Simulation summary

C26H22N2O10S2 [P-1] was studied in r²SCAN+rVV10 shifted to the HSE06 gap, where its principal refractive index at 589 nm (27° from a) equals 1.56, its real part of the refractive index at 589 nm with the electric field 34° off the b axis equals 1.95 and its principal index of refraction at λ = 589 nm with vibration direction 36° from c equals 2.19.
monoclinic In2GaI8 [No. 12] was studied in r²SCAN+rVV10 shifted to the HSE06 gap, where its refractive index at 589 nm for light polarized along b equals 2.37, its principal index of refraction at λ = 589 nm with vibration direction 27° from c equals 2.45 and its principal refractive index at 589 nm (26° from a) equals 2.84.
tetragonal CaSmCuO3Cl [No. 129] was studied in r²SCAN shifted to the HSE06 gap, where its no(589 nm) equals 2.33 and its real part of the refractive index for E ∥ c at 589 nm equals 1.89.
tetragonal Cu4HfS4 [No. 121] was studied in r²SCAN shifted to the HSE06 gap, where its no(589 nm) equals 2.86 and its real part of the refractive index for E ∥ c at 589 nm equals 2.83.
monoclinic La2Be2O5 [No. 15] was studied in r²SCAN shifted to the HSE06 gap, where its principal refractive index at 589 nm (34° from a) equals 1.98, its refractive index at 589 nm for light polarized along b equals 2.01 and its principal index of refraction at λ = 589 nm with vibration direction 32° from c equals 2.04.
In the lab, B2O3 (B2O3-I (trigonal), P3121) shows a refractive index of 1.653 (single crystal, at 589 nm, in the basal plane, immersion) and a refractive index of 1.632 (single crystal, at 589 nm, along c, immersion). Within r²SCAN shifted to the HSE06 gap, B2O3 [P212121] is found to have an index of refraction for a-polarized light (589 nm) of 1.70, a refractive index at 589 nm for light polarized along b of 1.70 and a real part of the refractive index for E ∥ c at 589 nm of 1.71.
monoclinic K3Tl2AgCl6 [No. 12] was studied in r²SCAN+rVV10 shifted to the HSE06 gap, where its refractive index at 589 nm approximately along c* equals 1.82, its refractive index at 589 nm for light polarized along b equals 1.84 and its principal refractive index at 589 nm (3° from a) equals 1.84.
C12H18CuN4O4 [P21] was studied in r²SCAN+rVV10 shifted to the HSE06 gap, where its principal refractive index at 589 nm (28° from a) equals 1.71, its refractive index at 589 nm for light polarized along b equals 1.71 and its principal index of refraction at λ = 589 nm with vibration direction 15° from c equals 1.81.
In the lab, H2O (ice, P63/mmc) shows a refractive index of 1.31 (single crystal, along c, typical value). In the lab, H2O (ordinary hexagonal ice, P63/mmc) shows a refractive index of 1.309 (at 589 nm, in the basal plane). Within r²SCAN+rVV10 shifted to the HSE06 gap, orthorhombic H2O [No. 20] is found to have an index of refraction for a-polarized light (589 nm) of 1.39, a refractive index at 589 nm for light polarized along b of 1.42 and a real part of the refractive index for E ∥ c at 589 nm of 1.43.
Within r²SCAN+rVV10 shifted to the HSE06 gap, monoclinic RbNaCeS3 [No. 11] is found to have a principal refractive index at 589 nm (38° from a) of 2.32, a refractive index at 589 nm for light polarized along b of 2.60 and a principal index of refraction at λ = 589 nm with vibration direction 40° from c of 2.65.
monoclinic Ca2YbRuO6 [No. 14] was studied in r²SCAN shifted to the HSE06 gap, where its refractive index at 589 nm nearly normal to the bc plane equals 2.35, its principal index of refraction at λ = 589 nm with vibration direction 3° from c equals 2.37 and its refractive index at 589 nm for light polarized along b equals 2.40.
CsNb4Br11 [Pmma] was studied in r²SCAN+rVV10 shifted to the HSE06 gap, where its index of refraction for a-polarized light (589 nm) equals 2.26, its refractive index at 589 nm for light polarized along b equals 2.80 and its real part of the refractive index for E ∥ c at 589 nm equals 2.25.
Within r²SCAN+U+rVV10 shifted to the HSE06 gap, HgMnI2 [R-3m] is found to have a no(589 nm) of 2.44 and a real part of the refractive index for E ∥ c at 589 nm of 2.47.
Within r²SCAN+rVV10 shifted to the HSE06 gap, monoclinic Ga2Te2IBr [No. 8] is found to have a principal index of refraction at λ = 589 nm with vibration direction 7° from c of 2.49, a refractive index at 589 nm nearly normal to the bc plane of 2.61 and a refractive index at 589 nm for light polarized along b of 2.77.
triclinic C13H11Cl2NO2S [No. 2] was studied in r²SCAN+rVV10 shifted to the HSE06 gap, where its principal index of refraction at λ = 589 nm with vibration direction 41° from c equals 1.64, its real part of the refractive index at 589 nm with the electric field 53° off the b axis equals 1.89 and its principal refractive index at 589 nm (15° from a) equals 2.01.
monoclinic Cs2Ag2PaTe4 [No. 12] was studied in r²SCAN+rVV10 shifted to the HSE06 gap, where its index of refraction at 589 nm for light polarized perpendicular to the ab-plane equals 2.70, its real part of the refractive index at 589 nm with the electric field 3° off the b axis equals 2.98 and its principal refractive index at 589 nm (3° from a) equals 3.12.
monoclinic Li2SmSbSe4 [No. 10] was studied in r²SCAN shifted to the HSE06 gap, where its principal refractive index at 589 nm (8° from a) equals 3.38, its refractive index at 589 nm for light polarized along b equals 3.70 and its refractive index at 589 nm approximately along c* equals 3.77.
NaRhSeS [R3m] was studied in r²SCAN shifted to the HSE06 gap, where its no(589 nm) equals 4.21 and its real part of the refractive index for E ∥ c at 589 nm equals 3.51.
Within r²SCAN+rVV10 shifted to the HSE06 gap, TaCl2F2 [Immm] is found to have an index of refraction for a-polarized light (589 nm) of 2.38, a refractive index at 589 nm for light polarized along b of 1.79 and a real part of the refractive index for E ∥ c at 589 nm of 1.91.
monoclinic Na3BiCd2O6 [No. 12] was studied in r²SCAN shifted to the HSE06 gap, where its refractive index at 589 nm approximately along c* equals 2.00, its refractive index at 589 nm for light polarized along b equals 2.07 and its principal refractive index at 589 nm (3° from a) equals 2.07.
orthorhombic MnMoN2 [No. 57] was studied in r²SCAN shifted to the HSE06 gap, where its index of refraction for a-polarized light (589 nm) equals 4.89, its refractive index at 589 nm for light polarized along b equals 4.87 and its real part of the refractive index for E ∥ c at 589 nm equals 4.31.
Within r²SCAN+U shifted to the HSE06 gap, monoclinic Sr2NiF8 [No. 12] is found to have a refractive index at 589 nm for light polarized along b of 1.61, a principal index of refraction at λ = 589 nm with vibration direction 37° from c of 1.64 and a principal refractive index at 589 nm (18° from a) of 1.71.
Within r²SCAN+rVV10 shifted to the HSE06 gap, Cs2Te5 [Cmcm] is found to have an index of refraction for a-polarized light (589 nm) of 4.44, a refractive index at 589 nm for light polarized along b of 2.38 and a real part of the refractive index for E ∥ c at 589 nm of 4.54.
triclinic LaMnGeO5 [No. 2] was studied in r²SCAN+U shifted to the HSE06 gap, where its principal refractive index at 589 nm (33° from a) equals 1.94, its real part of the refractive index at 589 nm with the electric field 16° off the b axis equals 2.02 and its principal index of refraction at λ = 589 nm with vibration direction 4° from c equals 2.14.